Simulation summary

HfOsAs (P-62m) | DFT (r2SCAN) | average volume per atom 16 Å³ per atom
LiNbRhAl (F-43m) | DFT (r2SCAN) | average volume per atom 14 Å³ per atom
TlReO4 (Cmc21) | DFT (r2SCAN) (remark: without LO-TO splitting) | highest optical phonon frequency at Γ 993 cm-1
ThAu2As2 (P-3m1) | hybrid DFT (HSE06) | formation energy from the elements -0.7 eV atom⁻¹
Te3Cl2 (P21/c) | r2SCAN+rVV10 | effective mass of electrons 1.63 m₀
Hf2Zr3Ir3H (Cmcm) | DFT (r2SCAN) | magnetic moment 0.0 μ_B/atom
rhombohedral BaTiO3 (R3m), temperature: 600 | DFT (r2SCAN) | highest principal lattice thermal conductivity (LTC) at 600 K from an r2SCAN phonon BTE calculation 3.75 W m⁻¹ K⁻¹ | smallest principal value of the lattice thermal conductivity tensor at 600 K from the Boltzmann transport equation with r²SCAN 3.68 W m⁻¹ K⁻¹ | κph anisotropy ratio (max/min, 600 K, r2SCAN-BTE) 1.02 | average LTC at 600 K excluding isotope scattering, from r2SCAN Boltzmann transport calculations 3.74 W m⁻¹ K⁻¹ | mean phonon Γ/ω at 600 K (r2SCAN BTE) 5.7 % | Wigner coherence term as a fraction of the total lattice thermal conductivity at 600 K (r2SCAN, Boltzmann transport) 15 %
Ba3Ge2O4Te3 (R3m) | an independent-particle absorption spectrum (r2SCAN, shifted to HSE06's gap) | optical birefringence at 589 nm 0.365 | index of refraction at 589 nm 2.32 | computed absorption onset offset E_onset − Eg 0.14 eV